Calculated properties

unpassivated germanium (100) in the p(2×2) tilted-dimer structure, surface Ge atom (bonded to 3 Ge, and to C of the adsorbate; 0.6 Å below the adsorbate-free surface's top heavy atom) beside reacted Mo(CO)6 (split into C5MoO5 (on Ge) and CO (on Ge)), at a coverage of 0.78/nm² / r²SCAN+rVV10 (remark: other products may be lower) / min. Ge-Ge bond distance 2.48 Å / longest Ge–Ge bond length 2.60 Å / surface–adsorbate Ge–C bond length 1.97 Å